First-principles data

Q: What does r2SCAN with hybrid band edges give for the interface between a-Hf₀.₇Si₀.₃O₁.₄₅N₀.₃₆ and GaN (remark: a learned potential made the glass; this method failed a lab check: barrier for electrons)?
A: The electron tunneling barrier is 2.12 eV.

Task: estimate the r2SCAN+rVV10 result for P-3m1 La2O3(0001) on Fm-3m ZrN(100) (remark: this method missed its lab check).
Answer: film k-value (static, out-of-plane) 25.1

Q: What does HSE06 with spin–orbit coupling give for In0.8125Ga0.1875As0.6875P0.3125/InP on InP(001)?
A: The CBO (second layer relative to the first layer) is 0.281 eV, the VBO (first layer relative to the second layer) is 0.375 eV, the calculated band gap Eg of the first layer is 0.728 eV and the calculated band gap Eg of the second layer is 1.384 eV.

Q: What does r2SCAN+rVV10 with HSE06 band edges give for a ZrTe(101̄1) contact to BaNiO₃(101̄0) (remark: this method failed a lab check: a barrier's change between two metals on one substrate)?
A: The φBn is 0.59 eV and the φBp is 2.61 eV.

Task: estimate the HSE06 with spin–orbit coupling result for the In₀.₁₂₅Al₀.₈₇₅N–Al₀.₁₈₇₅Ga₀.₈₁₂₅N heterointerface grown on AlN(0001) (remark: this method failed a lab check: barrier for holes).
Answer: VBO (first layer relative to the second layer) -0.407 eV

Task: estimate the r²SCAN result for MnZr on amorphous ZrO2 (remark: a learned potential made the glass).
Answer: work function of the separated electrode 3.515 eV and unrelaxed work of separation 3.627 J m-2

Task: estimate the r2SCAN+rVV10 result for a rhombohedral Al₂O₃(0001)/Pd(111) junction (remark: this method missed its lab check).
Answer: film k-value (static, out-of-plane) 11.3

Q: What does r2SCAN+rVV10 with HSE06 band edges give for a hexagonal Co(0001) contact to CdTe(111)B (remark: this method failed a lab check: a barrier's change between two metals on one substrate)?
A: The φBn is 0.38 eV and the φBp is 0.91 eV.
In experiments on Co on CdTe, the Schottky barrier for electrons is 0.7 eV (single crystal, n-type, chemically etched (Br in methanol) surface, approximate, I-V).

Q: What does r2SCAN+rVV10 with HSE06 band edges give for Al₅C₃N(0001) deposited on BaAgSb(0001)?
A: The VBO (film relative to the substrate) is -2.40 eV and the CBO (film relative to the substrate) is -0.45 eV.

Task: estimate the a dielectric-dependent hybrid with spin–orbit coupling result for the SrSnO₃–Ba₀.₅Pb₀.₅Zr₀.₂₅Ti₀.₇₅O₃ heterointerface grown on Ba₀.₅Pb₀.₅Zr₀.₂₅Ti₀.₇₅O₃(001) (remark: this method failed a lab check: barrier for electrons).
Answer: CBO (second layer relative to the first layer) -0.375 eV

Q: What does r2SCAN+rVV10 give for Pm-3m FeNi3(111) on R-3 NiTiO3(0001)?
A: The shortest film–substrate distance is 2.08 Å and the interface dipole potential step ΔV is 1.56 eV.

Task: estimate the r²SCAN result for crystalline HfNb on amorphous HfO2 with 4.5 O/nm² between them (remark: a learned potential made the glass).
Answer: work function of the separated electrode 4.262 eV and unrelaxed work of separation 3.323 J m-2